Calculated properties

With r²SCAN, we obtain for scheelite-type CaMoO4 in I41/a an effective mass of electrons of 2.73 m₀.
Calculations on TiPdAu in Cmmm (1/1 SL) with GGA-PBEsol yield a calculated band gap E_g of 0.00 eV.
Calculations on Pb2Sn4S4TeSe in Cm (1 + 1 superlattice) with PET-MAD-S 1.6 (machine-learned potential) yield a highest zone-center phonon frequency of the computed cell of 228.7 cm^-1.
With optB88-vdW, we obtain for ordered Ta₀.₅Nb₀.₅RuCoAl in P4̄m2 (1/1 SL) a N(E) within ~0.4 eV of E_F of 0.652 states/eV per atom, a spin polarisation near the Fermi level of 35.22 % and a highest spin moment of any atom of 0.749 Bohr magnetons.